When Pt7Sn (Fm-3m) is calculated with PBEsol (remark: without LO-TO splitting), the highest zone-center phonon frequency is 193 cm⁻¹.
We ran r2SCAN on intermetallic Ca2Ag2Al (Immm) (remark: without LO-TO splitting) and found that its highest zone-center phonon frequency is 257 cm⁻¹.